Simulation summary

We ran hybrid DFT (HSE06) on an interstitial Ge atom in zircon-type HfSiO4 (in the lowest-energy configuration along its migration path) (remark: depends on the cell's size; a rival form or path lies close; not checked against measurements) and found that its relaxation volume (charge +4, Fermi level at the valence band top) is 16.4 Å³ and its relaxation volume (charge +4, Fermi level at the conduction band bottom) is 32.1 Å³.
We ran DFT (r2SCAN) on Sr incorporated on the Hf sublattice complexed with Ta incorporated on the Hf sublattice in monoclinic HfO2 (ground-state configuration in each charge state) (remark: not checked against measurements) and found that its relaxation volume (charge -2, Fermi level at the valence band top) is 13.0 Å³ and its relaxation volume (charge -2, Fermi level at the conduction band bottom) is 11.3 Å³.